First-principles data

- monoclinic Al3 As2 In1 Sb2 (No. 8), (010) in-plane biaxial strain of +1.6%: r2SCAN (remark: without LO-TO splitting) top zone-centre optical mode 341 1/cm